formula & symmetry & case & functional & theoretical electronic band gap [eV] \\
\hline
IrRh3(110) & Pmmm & 6.6 Å thick & HSE06 & 0.0 \\
Na2CN2 & C2/m & - & HSE06 & 4.2 \\
Ir2PdSn4(10-11) & R-3m & 10.8 Å thick & HSE06 & 0.0 \\
Sc2CuS & Cmcm & - & GGA-PBEsol & 0.0 \\
NbW5Mo4 & P4/mmm & (110) surface, 4.5 Å film & r²SCAN & 0.0 \\
Ba2Ag & P-3m1 & - & HSE06 & 0.0 \\
Sc2Ni6Si(001) & C2/m & 10.7 Å thick & HSE06 & 0.0 \\
HfNb2Mo(110) & P4/mmm & 4.6 Å thick & LDA & 0.0 \\
Mg2YNi & Cmcm & - & r²SCAN & 0.0 \\
InGeS3 & C2/m & ultrathin sheet, 2-layer-thick film & HSE06+D3(BJ) & 1.6 \\
Ba5Bi2O2(001) & C2/m & 15.5 Å thick & HSE12 & 1.3 \\
HfPt2Cu(100) & I4/mmm & 4.0 Å thick & HSE06 & 0.0 \\